When B4PAsSb2 [Amm2] is calculated with r2SCAN meta-GGA, the longest center-to-vertex distance in the Sb coordination polyhedron is 2.254 Å.

In experiments on unstrained AlN (P63mc), the refractive index is 2.2. We ran HSE06+BSE on B1 AlN (-1.2% biaxial strain parallel to (001)) and found that its 589 nm refractive index with excitonic contributions included is 2.357.

We ran HSE06 hybrid DFT on CoPdSi [F-43m, No. 216] (fixed IrPdSi cell) and found that its calculated bandgap is 0.00 eV.

When Rb3CrO3F3 [R3, No. 146] (fixed Rb3MoO3F3 cell) is calculated with HSE06 hybrid DFT, the calculated smallest valence-to-conduction band gap at the same k-point is 4.125 eV.